Formula, Symmetry, System, Functional, Result
YFe2B2, "I4/mmm, no. 139", (001) slab, PBEsol, surface energy per unit area 2.0 J/m2
LiCuMg5NiO8, "Immm, no. 71", -, r2SCAN+U, ΔE_f -2.4 eV atom⁻¹